Simulation summary

amorphous HfO2 with 6.7 OH per nm², reaction Hf(NMe2)4 → HfC8H24N4(H)* (in which the surface's O-H bond parts, with what it took from the surface in brackets; Hf(NMe2)4 = tetrakis(dimethylamido)hafnium) at a full inhibitor layer of dichlorodimethylsilane (bound by SiMe2Cl2 + H* → SiC2H6Cl* + HCl; 3.3 per nm²), less one molecule per cell,, 1.19 nm² cell, gas at 10 Pa by transition-state theory on optB88-vdW//r²SCAN+rVV10 (remark: not checked against measurements; a product has no bond to the surface, and might desorb; one patch of a glass that a learned potential made; the product can fall back, so it assumes a further step that takes 1 s; with estimated vibrations) => log10 of the net turnover frequency in s⁻¹ at 150 °C, neglecting competing reactions -12.8, log10 of the net turnover frequency in s⁻¹ at 250 °C, neglecting competing reactions -14.3, log10 of the net turnover frequency in s⁻¹ at 350 °C, neglecting competing reactions -15.4
a-Si3N4 surface bearing 4.3 NH2 groups and 4.3 NH groups per nm², reaction N-H* + HfCl4 → N-HfCl3* + HCl at a full inhibitor layer of phenol (bound by phenol → C6H5O* + H*; 1.7 per nm²), 1.16 nm² cell, gas at 10 Pa by transition-state theory on HSE06-D3(BJ)//r²SCAN+rVV10 (remark: not checked against measurements; its edge-sharing tetrahedra may be unusually reactive; one patch of a glass that a learned potential made; the slab has a lower form; with estimated vibrations) => log10 of the net turnover frequency in s⁻¹ at 150 °C, neglecting competing reactions 4.1, log10 of the net turnover frequency in s⁻¹ at 250 °C, neglecting competing reactions 4.1, log10 of the net turnover frequency in s⁻¹ at 350 °C, neglecting competing reactions 4.1
TiN(100) (clean surface), reaction [C4H7O2]* + MoO2Cl2 → Cl* + [C4H7O2]MoO2Cl* at a full inhibitor layer of butanoic acid (bound by nPrCOOH → C4H7O2* + ½ H2; 5.6 per nm²), 1.78 nm² cell, gas at 10 Pa by transition-state theory on r²SCAN+rVV10 (remark: not checked against measurements; from a constrained structure, not a true saddle; in the adsorbed product the ligand only bridges to the surface; the adsorbed precursor is ionized, so this holds only at about one per cell; the constraint may raise the top; the product can fall back, so it assumes a further step that takes 1 s; with estimated vibrations) => log10 of the net turnover frequency in s⁻¹ at 250 °C, neglecting competing reactions -18.7, log10 of the net turnover frequency in s⁻¹ at 400 °C, neglecting competing reactions -17.9, log10 of the net turnover frequency in s⁻¹ at 550 °C, neglecting competing reactions -17.4
Ru (0001), bare, reaction RuO4 → RuO3* + O* at a full inhibitor layer of benzenethiol (bound by PhSH → C6H5S* + ½ H2; 1.9 per nm²), less one molecule per cell,, 1.57 nm² cell, gas at 10 Pa by transition-state theory on optB88-vdW//r²SCAN+rVV10 (remark: not checked against measurements; from a constrained structure, not a true saddle; its electronic state is in doubt; with estimated vibrations) => log10 of the net turnover frequency in s⁻¹ at 150 °C, neglecting competing reactions 4.3, log10 of the net turnover frequency in s⁻¹ at 250 °C, neglecting competing reactions 4.3, log10 of the net turnover frequency in s⁻¹ at 350 °C, neglecting competing reactions 4.2
α-cristobalite SiO2(101) with 4.9 NH2 per nm², reaction N-H* + Ru(tmm)(CO)3 → N-Ru(CO)3(tmm·H)* (Ru(tmm)(CO)3 = tricarbonyl(trimethylenemethane)ruthenium), 1.63 nm² cell, gas at 10 Pa by transition-state theory on optB88-vdW//r²SCAN+rVV10 (remark: r2SCAN+rVV10 missed its lab check on sticking probabilities; a lower path may exist; the product can fall back, so it assumes a further step that takes 1 s; the slab has a lower form; the surface is metastable, as it has a lower form; with estimated vibrations) => log10 of the net turnover frequency in s⁻¹ at 150 °C, neglecting competing reactions -9.2, log10 of the net turnover frequency in s⁻¹ at 250 °C, neglecting competing reactions -10.1, log10 of the net turnover frequency in s⁻¹ at 350 °C, neglecting competing reactions -10.6, log10 of the net turnover frequency in s⁻¹ at 450 °C, neglecting competing reactions -11.1
W (110), bare, reaction CHO2* + H2 → HCOOH + H* at a full inhibitor layer of HCOOH (bound by HCOOH → CHO2* + ½ H2; 7.4 per nm²), 1.48 nm² cell, gas at 10 Pa by transition-state theory on r²SCAN+rVV10 (remark: this method missed its lab check on layers' densities and losses; a higher saddle may lie on the way; the loss may only thin the layer) => log10 of the net turnover frequency in s⁻¹ at 150 °C, neglecting competing reactions -15.6, log10 of the net turnover frequency in s⁻¹ at 250 °C, neglecting competing reactions -11.1, log10 of the net turnover frequency in s⁻¹ at 350 °C, neglecting competing reactions -8.1, log10 of the net turnover frequency in s⁻¹ at 450 °C, neglecting competing reactions -6.0
Cu (111), bare, reaction C4H9S* + H2 → Et2S + H* at a full inhibitor layer of diethyl sulfide (bound by Et2S → C4H9S* + ½ H2; 2.7 per nm²), 1.48 nm² cell, gas at 10 Pa by transition-state theory on optB88-vdW//r²SCAN+rVV10 (remark: r2SCAN+rVV10 missed its lab check on layers' densities and losses; other bonds change too) => log10 of the net turnover frequency in s⁻¹ at 150 °C, neglecting competing reactions -5.2, log10 of the net turnover frequency in s⁻¹ at 250 °C, neglecting competing reactions -3.6, log10 of the net turnover frequency in s⁻¹ at 350 °C, neglecting competing reactions -2.5, log10 of the net turnover frequency in s⁻¹ at 450 °C, neglecting competing reactions -1.7
(110)-oriented silicon terminated with one hydrogen per topmost surface atom, reaction Si-H* + Si3H8 → Si-SiH3* + SiH3(SiH3), 1.25 nm² cell, gas at 10 Pa by transition-state theory on r²SCAN+rVV10 (remark: this method missed its lab check on sticking probabilities) => log10 of the net turnover frequency in s⁻¹ at 150 °C, neglecting competing reactions -24.9, log10 of the net turnover frequency in s⁻¹ at 250 °C, neglecting competing reactions -20.2, log10 of the net turnover frequency in s⁻¹ at 350 °C, neglecting competing reactions -17.0, log10 of the net turnover frequency in s⁻¹ at 450 °C, neglecting competing reactions -14.7
a-InGaZnO4 (6.9 OH/nm²), reaction O-H* + Ru(EtCp)2 → O-Ru(EtCp)* + EtCpH (Ru(EtCp)2 = bis(ethylcyclopentadienyl)ruthenium) at a full inhibitor layer of aniline (bound by aniline + OH* → C6H6N* + H2O; 4.3 per nm²), less one molecule per cell,, 1.16 nm² cell, gas at 10 Pa by transition-state theory on HSE06-D3(BJ)//r²SCAN+rVV10 (remark: not checked against measurements; a spectator ligand has slipped on or left its metal; an upper limit; assumes that the by-product leaves freely; crowded by its periodic images; from a constrained structure, not a true saddle; one patch of a glass that a learned potential made; the final products' energy is unknown; the slab has a lower form; with estimated vibrations) => log10 of the net turnover frequency in s⁻¹ at 150 °C, neglecting competing reactions -37.9, log10 of the net turnover frequency in s⁻¹ at 250 °C, neglecting competing reactions -30.9, log10 of the net turnover frequency in s⁻¹ at 350 °C, neglecting competing reactions -26.2
a-TiO2 (4.1 OH/nm²), reaction Ru(acac)2(CO)2 → RuC12H14O6* (in which its C bonds to the surface's O; Ru(acac)2(CO)2 = bis(acetylacetonato)dicarbonylruthenium), 1.46 nm² cell, gas at 10 Pa by transition-state theory on r²SCAN+rVV10 (remark: this method missed its lab check on sticking probabilities; a lower, reacted state exists; one patch of a glass that a learned potential made; the product can fall back, so it assumes a further step that takes 1 s; with estimated vibrations) => log10 of the net turnover frequency in s⁻¹ at 150 °C, neglecting competing reactions -11.4, log10 of the net turnover frequency in s⁻¹ at 250 °C, neglecting competing reactions -12.6, log10 of the net turnover frequency in s⁻¹ at 350 °C, neglecting competing reactions -13.4, log10 of the net turnover frequency in s⁻¹ at 450 °C, neglecting competing reactions -13.9
amorphous Al2O3 with 7.2 OH per nm², reaction O-[C3H9Si]* + ZnEt2 → O-ZnEt* + [C3H9Si]Et (ZnEt2 = diethylzinc) at a full inhibitor layer of (dimethylamino)trimethylsilane (bound by SiMe3(NMe2) + H* → SiC3H9* + C2H7N; 2.7 per nm²), less one molecule per cell,, 1.11 nm² cell, gas at 10 Pa by transition-state theory on r²SCAN+rVV10 (remark: not checked against measurements; one patch of a glass that a learned potential made; the slab has a lower form; with estimated vibrations) => log10 of the net turnover frequency in s⁻¹ at 150 °C, neglecting competing reactions -16.0, log10 of the net turnover frequency in s⁻¹ at 250 °C, neglecting competing reactions -13.0, log10 of the net turnover frequency in s⁻¹ at 350 °C, neglecting competing reactions -11.1
(110)-oriented Mo with a (2×1) superstructure of O in threefold hollows (one O per two surface Mo atoms), reaction MoF6 → MoF5* + F*, 1.12 nm² cell, gas at 10 Pa by transition-state theory on rev-vdW-DF2//r²SCAN+rVV10 (remark: this method missed its lab check on sticking probabilities; from a constrained structure, not a true saddle; includes a rearrangement of the surface; its electronic state is in doubt; the product can fall back, so it assumes a further step that takes 1 s; with estimated vibrations) => log10 of the net turnover frequency in s⁻¹ at 150 °C, neglecting competing reactions 3.9, log10 of the net turnover frequency in s⁻¹ at 250 °C, neglecting competing reactions 3.4, log10 of the net turnover frequency in s⁻¹ at 350 °C, neglecting competing reactions 2.3, log10 of the net turnover frequency in s⁻¹ at 450 °C, neglecting competing reactions 0.5